Crystal, Space group, System, Method, Theoretical energy gap [eV], experiment
Au2NiGa, P4/mmm, on the lattice of Ir2NiGa, DFT (PBEsol), 0.00, -
K3SeTaTe3, #160, +2.4% uniaxial strain along [1-100], revTPSS, 1.47, -
Co2CuNb3, #164, -2% uniaxial strain along [11-20], r2SCAN meta-GGA, 0.00, -
ordered HgSe0.25Te0.75, #38, -, HSE06 hybrid DFT, 0.00, -
In2Al2PAs3, R3m, +1.12% shear strain between [1-100] and [11-20], DFT-LDA, 0.74, -
AgLuSSe, #166, +1.5% biaxial strain in the (11-20) plane, optB88-vdW, 1.27, -
C2HfSi, #160, -, DFT-LDA, 1.16, -
NbAl5, P6322, -, DFT (PBEsol), 0.00, -
1T-NbSe2, -, at 8 GPa, HSE06+D3(BJ), 0.00, "NbSe2 (2H, P63/mmc) at ambient pressure: band gap = 0 eV (a metal, no gap)"
As2MgO6, #162, -, HSE06 hybrid DFT, 5.46, -
ordered CdS0.25Se0.5Te0.25, #115, at 4 GPa, TASK, 1.98, -
TaHfMo2P4, Pmm2, -, DFT-LDA, 0.00, -
Cu2Sr, #227, on the lattice of SrPt2, HSE06 hybrid DFT, 0.00, -
CuTiGe, I4/mmm, -, HSE06 hybrid DFT, 0.00, -
Al2LaPtZn, #107, on the lattice of SrPtZnAl2, WC, 0.00, -
Cd2Hg2Mg2S3Te3, #5, -, HSE06 hybrid DFT, 1.61, -